DFT results

amorphous-phase InGaZnO4, Ga atom (bonded to 4 O; 2.81 Å from the defect) at interstitial H (charge +1; as a hydroxyl; nearest metals In at 2.4 Å, In at 2.7 Å, Zn at 2.8 Å, Ga at 2.8 Å and In at 2.9 Å); r²SCAN (remark: not checked against measurements; a learned potential made the glass; without the cell's charged background, about 0.2 eV higher per unit of positive charge; with the core hole its sign may differ); initial-state Ga 1s binding energy relative to the average for gallium in the defect-free film 0.12 eV; ΔE_B(Ga 1s, initial state) with respect to the same site in the defect-free cell 0.03 eV